crystal; case; method; remark; result
Fm-3m Ag(100) on Cmce CoGe2(110); -; r2SCAN+rVV10; -; "shortest interfacial contact distance 2.59 Å; contact potential across the interface -0.28 eV"
lanthanum nitride (100) on top of gallium arsenide (100); -; r2SCAN+rVV10 with HSE06 band edges; -; "valence band offset ΔEv (positive if lower in GaAs) -0.82 eV; conduction band offset ΔEc (positive if lower in GaAs) -1.48 eV"
substitutional S on the Ge site at the GaAs/Ge(001) interface; 2D concentration of 1.55×10¹⁴ atoms per cm²; r2SCAN; -; "energy on the substitutional site in the interior of Ge relative to the main interface site 0.61 eV; relative energy (Ge site in the 7th atomic layer of Ge vs. main interface site) 0.60 eV; energy at the substitutional site in the third Ge atomic layer relative to the main interface site 0.62 eV; dopant energy on the Ge lattice site in the second Ge atomic layer from the interface, relative to the primary interface site 0.00 eV"
interface between gold(001) and Sr-terminated SrVO₃(001); -; r2SCAN+rVV10; -; "work of separation W_sep 1.32 J m⁻²; min(W_sep, 2γ_metal) 1.32 J m⁻²; angle of contact 93 degrees; interface distance d_int 2.98 Å"
gallium arsenide (110) with a Sm₂O₂Te(103) overlayer; -; r2SCAN+rVV10; -; "work of separation W_sep 0.59 J m⁻²; shortest interfacial contact distance 2.00 Å; interface dipole barrier -0.92 eV"
P63mc MoN(10-11) on Pnma BaCu2S2(100); -; r2SCAN+rVV10; this method failed a lab check: work of separation; work of separation W_sep 2.33 J m⁻²
amorphous zirconia–crystalline Hf₃ZrC₄ interface, with 4.5 O/nm² at the interface; -; r2SCAN; a learned potential made the glass; electrode work function (WF) after interface cleavage 4.820 eV
Na₀.₅Ag₀.₅SbO₃/lanthanum gallate heterojunction, (001) orientation, at the in-plane lattice constant of Na₀.₅Ag₀.₅SbO₃; -; a dielectric-dependent hybrid + spin-orbit coupling; -; "valence band offset ΔEv (positive if lower in LaGaO₃) 0.709 eV; calculated bandgap of Na₀.₅Ag₀.₅SbO₃ 1.638 eV; calculated bandgap of LaGaO₃ 5.933 eV"